optB88-vdW//rev-vdW-DF2 gives SiI2 adsorbed on Ru/Si-terminated CsCl-type RuSi(110) precovered with 10.3 Si per nm² (0.97 nm² cell) (remark: the same calculation in rev-vdW-DF2 missed its lab check on clean surfaces) an adsorption energy E_ads (negative = bound) of -2.77 eV.